Σ5(310) grain boundary in molybdenum with sulfur segregated to interstitial site 3 | PET-MAD (a learned potential) | segregation energy per defect -2.58 eV | specific grain-boundary energy -0.993 J/m^2 | excess volume ΔV/A 0.749 angstrom
As diffusion via the O-Hf-O path around site 24 in SiO₂/Si(111) interface model D (Hf on a Si⁴⁺ site, Si-O-Si bond angles of 145° and 134°) | PET-MAD (a learned potential) | formation energy with the atom's chemical potential taken in crystalline Si 3.50 eV | energy difference for the hop (final minus initial) -0.252 eV
oxygen on the (0001) face of ruthenium subjected to -2.5% strain | r2SCAN (our DFT code) | adsorption energy of atomic oxygen at 1/4 monolayer coverage -2.91 eV | differential O adsorption energy from 1/4 to 1/2 ML -2.31 eV | differential O chemisorption energy (1/2 → 1 ML) -1.60 eV | work function change at 1/4 ML 0.32 eV
Si(II)-O-Si(IV) migration pathway for silicon at the SiO₂/Si(111) interface (model A, across 5, Si-O-Si = 130°) | PET-MAD (a learned potential) | formation energy with the atom's chemical potential taken in crystalline Si 3.01 eV | energy difference for the hop (final minus initial) 0.439 eV
B_Si at the a-Ti₀.₅₀Si₀.₅₀/Si contact (plane 3, site 1, 4 Si neighbours, sample 10) | HSE06+SOC | ΔE_seg (bulk reference) -0.856 eV | shift in the Schottky barrier for electrons 0.679 eV
O₂ on Pt(111) under +2% strain, precovered with 3/8 ML O away from the pair | PET-MAD (a learned potential) | O₂ dissociation barrier 0.00 eV | E_ads(O₂, dissociative) -2.90 eV
2-fold supercell of the Σ11(113) grain boundary in iridium with phosphorus replacing the host atom at the most spacious site | PET-MAD (a learned potential) | segregation energy per defect -0.113 eV | specific grain-boundary energy 0.377 J/m^2 | excess volume ΔV/A 0.720 angstrom
Ge hopping along O-Ge(for Si⁴⁺)-O at a Si(001)/SiO2 interface, model A (around 1: Si-O-Si 118° and 132°) at +1.0% strain | PET-MAD (a learned potential) | formation energy with the atom's chemical potential taken in crystalline Si 3.04 eV | energy difference for the hop (final minus initial) -0.626 eV
Pb hopping along Si⁰-Si³⁺-O at a Si(001)/SiO2 interface, model A (entry 37: Si-Si 2.33 Å, Si-O-Si 143°) at +3.0% strain | PET-MAD (a learned potential) | formation energy with the atom's chemical potential taken in crystalline Si 2.41 eV | energy difference for the hop (final minus initial) 1.56 eV
B for Si in the film (site 2, with 2 Ti, 3 Ge and 2 Si as neighbours) at a contact of amorphous Ti0.50(Si,Ge)0.50 on Si0.5Ge0.5, sample 1 | HSE06+SOC | ΔE_seg (bulk reference) -0.757 eV | shift in the Schottky barrier for electrons 0.168 eV
As substituting for Si in atomic layer 1 (site 3, coordinated by 2 Ti, 2 Ge and 2 Si) in sample 4 of an amorphous Ti₀.₃₃(Si,Ge)0.67 contact on Si₀.₅Ge₀.₅ | r2SCAN (VASP, relaxed, k points: 4) | ΔE_seg (bulk reference) -0.554 eV | shift in the Schottky barrier for electrons -0.0653 eV | volume expansion caused by the dopant 1.82 Å3
P substituting for Ge in plane 2 (site 3, 1 Ge and 3 Si neighbors) at the a-Ti₀.₃₃(Si,Ge)0.67/Si₀.₅Ge₀.₅ interface, sample 3 | PET-MAD (a learned potential, unrelaxed) | ΔE_seg (bulk reference) -0.459 eV
a (10-13) grain boundary in Ru with S in hole 2 and S for its roomy atom | r2SCAN (CP2K, on a learned potential's structure) | specific grain boundary resistance 0.8142 fΩ m²
Se in a void of the film (site 2, with 2 Ti, 4 Ge and 2 Si as neighbours) at a contact of amorphous Ti0.50(Si,Ge)0.50 on Si0.5Ge0.5, sample 21 | PET-MAD (a learned potential, unrelaxed) | ΔE_seg (bulk reference) 0.0179 eV
In_Si at the a-Ti₀.₆₂Si₀.₃₈/Si contact (plane 2, site 1, 4 Si neighbours, sample 1) | HSE06+SOC | ΔE_seg (bulk reference) -0.88 eV | shift in the Schottky barrier for electrons 0.306 eV
Σ17(530) Cu GB with C_i at site 2 and C_Cu at the loose site | r²SCAN | segregation energy per defect -0.949 eV | specific grain-boundary energy 0.124 J/m^2 | excess volume ΔV/A 0.743 angstrom | specific grain boundary resistance 0.5701 fΩ m²